[r²SCAN+rVV10] ZnO:Sc with compensating cation vacancies, layered hexagonal with the layers fixed flat, cation-site fractions 4.17% Sc and 2.08% vacant, 0 GPa, Zn45Sc2O48 quasirandom supercell, single configuration (remark: not checked against measurements): energy relative to the wurtzite phase = 77.5 meV per formula unit
[DFT-r2SCAN] Ni2Al3 (space group P-3m1), H migration by the interstitial mechanism (remark: not checked against measurements): diffusion barrier in the (001) plane without zero-point correction = 0.63 eV, energy barrier to diffusion parallel to the (001) plane including zero-point vibrational energy = 0.61 eV
[DFT-PBEsol] gallium and niobium co-doped ZrO2, monoclinic P21/c polymorph, 12.5% and 12.5% of cation sites respectively, 0 GPa, Zr24Ga4Nb4O64 quasirandom supercell, single configuration (remark: not checked against measurements): calculated bandgap (counting any defect levels) = 2.91 eV
[PBE0-D3(BJ)//ωB97X-D3(BJ)] electron-induced dipolar dissociation of gaseous HfH2 into H⁻ and HfH⁺ (remark: not checked against measurements): thermochemical onset at 0 K = 9.08 eV
[harmonic transition-state theory on rev-vdW-DF2] elementary step CH3NC(CH3)NCH* + O* → CH3NC(CH3)NC* + OH* on Ru(0001) (remark: this method missed its lab check on barriers): log10 of the forward rate constant in site⁻¹ s⁻¹ at 200 °C and unit coverages = -3.8, log10 of the forward rate constant in site⁻¹ s⁻¹ at 300 °C and unit coverages = -0.8, log10 of the forward rate constant in site⁻¹ s⁻¹ at 400 °C and unit coverages = 1.4, log10(k_rev/s⁻¹) at 300 °C, per site at unit coverages = 4.5
[ωB97X-D3(BJ)] gaseous SF5⁺, singlet, cation of: sulfur pentafluoride: vibrational zero-point energy = 0.500 eV, lowest normal-mode frequency (harmonic) = 182 1/cm, highest harmonic frequency = 1091 1/cm
[HISS] interstitial H near the interface of Si3N4 on Si(001), 7.2 Å into the Si from interface 1, bonded to 2 Si at charge +1, bonded to 1 Si at charge -1 (remark: one site in one model; a metastable level in HSE06; the same calculation in HSE06 missed its lab check): +1/0 trap level above the silicon valence band edge = 1.19 eV, 0/-1 trap level above the silicon valence band edge = 0.97 eV
[scalar-relativistic r²SCAN] pair of neutral P and Ge atoms in vacuum, lowest electronic state found, positive when Ge carries the partial positive charge: dipole at 0.2 Å internuclear separation = -0.03 D, dipole at 0.25 Å internuclear separation = -0.17 D, dipole at 0.3 Å internuclear separation = -0.21 D, dipole at 0.35 Å internuclear separation = -1.74 D, dipole at 0.4 Å internuclear separation = -2.79 D, dipole at 0.45 Å internuclear separation = -1.00 D
[r²SCAN+rVV10] Si0.5Ge0.5(100) with coadsorbed OH (on every dimer Si) and H (on every dimer Ge) in an alternating-side pattern along the row, etch step (*Ge)(*GeH)(*Si)Si(OH) + HF(g) + H2O(g) → (*Ge)(*GeH)(*Si)SiF + H2O(g) + H2O(g) (HF replacing OH, with H2O as the proton's relay), Si site, nearest neighbors before the step: O 1.66 Å, Si 2.36 Å, Ge 2.40 Å, Ge 2.47 Å, bond broken: 1.66 Å, cell area: 1.22 nm² (remark: one random arrangement of the alloy): new Si-F bond length in the product = 1.62 Å
[PBE0-D3(BJ) on r²SCAN+rVV10 geometries] porous methylated silica glass (SiCOH) containing two CH3 groups per three Si (modeled by Si27C18O45H54), reaction Si-CH3 + HCl → Si-Cl + CH4 of one molecule with one Si-CH3 bond, for one representative 1.84 Å Si–C bond, attacked Si coordinated by 3 O and 1 C, leaving C by 3 H and 1 Si, at 111°, 111° and 112° to the breaking bond (remark: not checked against measurements; the glass is a bond-switching model): reactant complex energy with respect to the isolated molecule and the empty glass = -0.32 eV
[DFT-r2SCAN] an extra Al atom in amorphous GeO2, charge +2, mean over cells' lowest sites (remark: this method missed its lab check; a learned potential made the glass): first-neighbour distance of the Al atom = 1.73 Å
[r²SCAN+rVV10] anatase-phase TiO2 in which 1 Nd and 1 Ta replace Ti atoms in a cell of 8 formula units, lowest-energy config. found, stress σ = 0 (remark: this method missed its lab check; functionals give different forms of the rutile cell; these methods wrongly put other TiO2 phases below rutile): energy relative to rutile = -55.4 meV per formula unit
[ωB97M-V//ωB97X-D3(BJ)] gas-phase dissociation OiPr⁺ (rearranged) → Me2CO + H⁺, parent molecule: isopropoxyl radical (remark: not checked against measurements): dissociation energy D_0 = 8.35 eV
[r²SCAN on r²SCAN+rVV10 geometries] amorphous SiO2 of ordinary density, built by bond switching, reaction Si-O + HF → Si-F + H-O of one molecule with one Si-O bond, at one 1.62 Å bond picked as typical, with the attacked Si bonded to 4 O, and the leaving O to 2 Si at an angle of 157° to the bond (remark: not checked against measurements; the glass is a bond-switching model): reactant complex energy with respect to the isolated molecule and the empty glass = -0.21 eV
[DFT-r2SCAN] amorphous In-Ga-Zn oxide (In:Ga:Zn = 1:4:1), Ga atom (bonded to 4 O; 3.62 Å from the defect) at interstitial H (charge +1; as a hydroxyl; nearest metals Ga at 2.5 Å, Zn at 2.5 Å, In at 3.0 Å, Ga at 3.4 Å and In at 3.4 Å) (remark: such values missed their lab check; a learned potential made the glass): quadrupole interaction constant C_Q of the ⁷¹Ga nucleus = -5.7 MHz, quadrupolar asymmetry parameter ηQ = 0.24
[PBEsol (partly with r²SCAN force constants) + T-matrix and Boltzmann transport] ZnInGaO4 (space group R3m), Er on Zn's site, ordered model, charge +1, no free-carrier scattering, 1e20 defects/cm³ (remark: the same calculation in r2SCAN missed its lab check on dopants that give free carriers; the defect's scattering is probably a little low; the real, disordered material conducts heat much less well): κL (⊥ c, 300 K) = 18.6 W/mK, κph(300 K) along c = 14.6 W/mK